Computed values

Within rev-vdW-DF2, a bilayer of MoSSe (Se-Mo-S from the bottom) on MoSSe (S-Mo-Se from the bottom) sliding from AbA BcB to AbA CaC stacking (sites lettered from the bottom, anions in capitals) (remark: the same calculation in r2SCAN+rVV10 missed its lab check; sensitive to the choice of valence shells) is found to have a shear domain wall thickness in the FK model of 3.98 nm. Within r²SCAN+rVV10//rev-vdW-DF2, the reaction Mo(Cp)* + H* → Mo* + CpH* on Si-terminated tetragonal MoSi2(112) (remark: the same calculation in rev-vdW-DF2 missed its lab check; the saddle is only one stage's, and another may be higher; a much lower path may exist; DFT didn't follow the whole path) is found to have an activation energy Ea (reference: reactants adsorbed separately) of 3.19 eV. conversion of surface-bound cyclo[C(CH₂CH)CH(O)CHCHCHCH] to cyclo[C(CHCH)CH(O)CHCHCHCH] by O adatoms, with OH* as co-product, on Ru(10-11) was studied in harmonic transition-state theory on rev-vdW-DF2 (remark: this method missed its lab check on barriers), where its common logarithm of the rate constant of the forward reaction in s⁻¹ per site, at 200 °C and unit coverages equals 0.4, its common logarithm of the rate constant of the forward reaction in s⁻¹ per site, at 300 °C and unit coverages equals 2.7, its common logarithm of the rate constant of the forward reaction in s⁻¹ per site, at 400 °C and unit coverages equals 4.3 and its log10 of the reverse rate constant in s⁻¹ at 300 °C, per site at unit coverages equals 2.0. Within r²SCAN, hexagonal LiIr (space group P-6m2) (r2SCAN structure) is found to have an areal ballistic conductance for transport normal to the (0001) plane of 0.0718 ×10¹⁵ S/m², an areal ballistic conductance for transport normal to the (10-10) plane of 1.16 ×10¹⁵ S/m², an areal ballistic conductance for transport normal to the (11-20) plane of 1.22 ×10¹⁵ S/m² and an areal ballistic conductance for transport normal to the (10-11) plane of 1.02 ×10¹⁵ S/m². In at the Ga position in gallium antimonide (with the pure elements as reservoirs) was studied in r²SCAN+rVV10 with HSE06 band edges (remark: an unsure finite-size correction; not checked against measurements), where its energy of defect formation with the Fermi level at the gap centre equals 0.15 eV and its most stable charge state with the Fermi level at midgap equals 0.00 e. Within r²SCAN, an O atom (neighbours Ga at 1.84 Å (which has 4 O), In at 2.13 Å (6 O), In at 2.19 Å (6 O); 2.58 Å from the defect) at interstitial H (charge -1; as H on metal; nearest metals In at 1.8 Å, Ga at 2.6 Å, Zn at 2.7 Å, Zn at 2.7 Å and In at 2.7 Å) in amorphous In-Ga-Zn oxide (In:Ga:Zn = 2:1:1) (remark: not checked against measurements; a learned potential made the glass; usually not the lowest form at this charge; includes a lasting rearrangement of the glass; without the cell's charged background, about 0.2 eV higher per unit of positive charge; with the core hole its sign may differ) is found to have an initial-state O 1s core-level shift (CLS) from the mean O binding energy in the defect-free film of -0.55 eV and an O 1s binding energy shift without final-state effects, relative to the same atom in the absence of the defect of -0.95 eV. perovskite CaTiO3 ((001) film at -2% biaxial strain, space group Pm, pseudocubic axes a ≤ b) was studied in PBEsol on r²SCAN+rVV10 geometries (remark: not checked against measurements), where its mean Born effective charge Z*aa of O equals -3.12 e, its mean O BEC along b equals -3.12 e and its mean cc component of the Born effective charge tensor of O equals -2.89 e. A surface Si atom (bonded to 3 O, and to O of the adsorbate; 1.8 Å below the adsorbate-free surface's top heavy atom) beside the adsorbed product of the step OH* + CF3COOH → O2CCF3* + H2O on amorphous SiO2 with 4.1 OH per nm² (coverage 0.69 per nm²) was studied in r²SCAN+rVV10 (remark: one small patch, and a learned potential made the glass; the surface is metastable, as it has a lower form; the product may have lower forms), where its shortest Si-O bond distance equals 1.59 angstrom, its longest Si–O bond length equals 1.63 angstrom and its substrate–adsorbate bond distance d(Si–O) equals 1.67 angstrom. Sn at the N position in tetragonal TiAlN₂ (space group I4₁/amd) (an ordered alloy) was studied in PBEsol on r²SCAN geometries (remark: not checked against measurements), where its solution energy of Sn relative to bulk Sn and N₂ equals 13.17 eV. the fourth transition state in the aqueous cleavage of the Ge-O bond of Ge(OH)F2-OGe(OH)3 (a cluster model of GeO2) by H2O2 (keeping its O-O bond) (3 further explicit waters, etchant at 1 mol/L, associative path; at this point: H transfer) was studied in B3LYP-D4/C-PCM, where its Ge–O_LG distance (LG: leaving group) equals 1.952 angstrom and its magnitude of the imaginary wavenumber equals 482 1/cm. an Cu atom inserted into amorphous SiO₂ (charge 0, mean over cells) was studied in r²SCAN (remark: not checked against measurements; a learned potential made the glass), where its migration barrier over 10 Å from the lowest-energy site equals 0.59 eV. The reaction Hf* + 4 Cl* + CH3CN(g) → Hf vacancy + HfCl4(CH3CN)(g) at a top Hf atom (originally bonded to 4 O and 3 Cl) on Cl-covered monoclinic HfO₂(-111), 9.2 Cl atoms/nm² (1.31 nm² cell) was studied in rev-vdW-DF2//r²SCAN+rVV10 (remark: not checked against measurements; includes the strain of a crowded layer; may include a rearrangement of the surface), where its overall reaction energy per removed atom equals 0.12 eV. Within scalar-relativistic Hartree-Fock, the C–Al pair (neutral atoms, isolated) (lowest electronic state found, head-on collision, by centre-of-mass energy) (remark: not checked against measurements) is found to have a distance of closest approach at 1 eV of 1.473 angstrom, a distance of closest approach at 3 eV of 1.392 angstrom, a distance of closest approach at 10 eV of 1.215 angstrom, a distance of closest approach at 30 eV of 0.956 angstrom, a distance of closest approach at 100 eV of 0.662 angstrom and a distance of closest approach at 300 eV of 0.4594 angstrom. An O atom (bonded to 3 Ga; 3.80 Å from the defect) at interstitial H (charge -1; as a hydroxyl; nearest metals Ga at 2.4 Å, In at 2.4 Å, Ga at 2.6 Å, Ga at 2.7 Å and Ga at 3.3 Å) in amorphous indium gallium zinc oxide with an atomic ratio of In:Ga:Zn = 1:4:1 was studied in LAK on r²SCAN geometries (remark: such values missed their lab check; a learned potential made the glass; metals trap two of the electrons, and in HSE06 such forms are almost never as stable as charge +1; includes a lasting rearrangement of the glass), where its ¹⁷O C_Q equals 4.27 MHz. a free-standing (010) film of 6 cation layers cut from polar orthorhombic (Pca21) Hf0.5Zr0.5O2 (polar axis c, Hf and Zr in alternate planes, with 2 HCl taken up on each face per 27 Å² cell) was studied in r²SCAN+rVV10 (remark: not checked against measurements), where its ECN of cation layer 1 from each surface, averaged over the two sides equals 6.7, its ECN of cation layer 2 from each surface, averaged over the two sides equals 6.8 and its ECN of cation layer 3 from each surface, averaged over the two sides equals 6.8. Within r²SCAN + Boltzmann transport with a constant mean free path, tetragonal YRh₄B₄ (space group P4₂/nmc) (r2SCAN structure) (remark: this method missed its lab check) is found to have a single-band carrier concentration at 295 K from the absolute value of the mean RH of 4.93 ×10²² cm⁻³ and a μH/λ at 295 K (mean free path λ in nm) of 0.933 cm² V⁻¹ s⁻¹. The mean line of the regular Si atoms inside the amorphous SiO2 in a stack of nitrided SiO₂ film on the polar 4H-SiC surfaces was studied in HSE06 ΔSCF (remark: one small model of the interface; includes this model's interface dipole), where its XPS binding energy of Si 2p with respect to the valence band edge of 4H-SiC, calibrated to a single experimental line equals 101.89 eV. orthorhombic lutetium monosilicide (space group Cmcm) (axes c < a < b) was studied in RPBE + Boltzmann transport with electron-phonon scattering (remark: the same calculation in r2SCAN missed its lab check), where its electrical resistivity due to phonon scattering at 295 K, current along a equals 54.4 μΩ-cm, its electron-phonon resistivity at 295 K along [010] equals 33.1 μΩ-cm, its electrical resistivity due to phonon scattering at 295 K, current along c equals 9.93 μΩ-cm, its phonon-limited electrical resistivity at 295 K from the direction-averaged conductivity equals 20.1 μΩ-cm and its electron mean free path at 295 K, ρλ/ρph equals 8.47 nm. Within RPBE//r²SCAN+rVV10, the removal of one surface atom as GeF4(g) on Ge(100)-p(2×2) + 6.3 F/nm², adsorbed on the bare buckled-dimer surface (1.28 nm² cell) (remark: not checked against measurements; an upper bound) is found to have a lowest removal energy found among the sites, with any ligands supplied by the surface of 2.51 eV. A Zn atom (bonded to 4 O; 3.66 Å from the defect) at an O vacancy holding one H (charge -1; as H on metal; the missing O was bonded to 1 In, 1 Ga and 1 Zn; nearest metals Ga at 1.4 Å, In at 1.7 Å, Zn at 2.2 Å, Zn at 3.3 Å and In at 3.5 Å) in amorphous InGaZnO₄ was studied in r²SCAN (remark: such values missed their lab check; a learned potential made the glass; metals trap two of the electrons, and in HSE06 such forms are almost never as stable as charge +1), where its ⁶⁷Zn quadrupole coupling C_Q (eQV_zz/h) equals -22.9 MHz and its ηQ equals 0.85. Within HSE06 on r²SCAN geometries, a Ga atom (bonded to 4 O at 1.81 to 1.91 Å) in amorphous indium gallium zinc oxide with an atomic ratio of In:Ga:Zn = 1:3:6 (defect-free, quenched sample 4) (remark: such values missed their lab check; a learned potential made the glass) is found to have a NQCC C_Q for Ga-71 of 20.4 MHz. Within PBE0-D3(BJ)/SMD//B3LYP-D4 with no outer waters, the aqueous conversion of [Sn(NH3)(OH)(H2O)3]⁺ (roughly square pyramidal, singlet) to [Sn(NH3)(OH)(H2O)2]⁺ (seesaw, singlet) (balanced by liquid water) (remark: not checked against measurements) is found to have a standard Gibbs energy change at 25 °C of -16.9 kJ mol⁻¹. La in place of Hf at the 180° domain wall on (110) in polar orthorhombic (Pca21) Hf0.5Zr0.5O2 (with the tetragonal pattern reversed and the polar layers in register, cations ordered in planes that alternate along c, charge -1, defect at (0, 0, 0) of the non-polar parent's cell, one defect per 74 Å² of wall) was studied in r²SCAN+rVV10, where its minimum bond length at La in the minimum-energy configuration at the domain wall equals 2.21 angstrom, its La Bader charge at the energetically favoured wall site equals 2.13 e, its shortest bond length of La in the energetically favoured domain equals 2.23 angstrom and its Bader charge of La in its preferred domain equals 2.14 e. Within B2GP-PLYP-D3(BJ)//ωB97X-D3(BJ), the gas-phase dissociative ionization e⁻ + SbH2(OiPr) → SbH2⁺ + OiPr + 2 e⁻ (remark: not checked against measurements) is found to have a thermodynamic energy threshold E_thr at 0 K of 11.43 eV.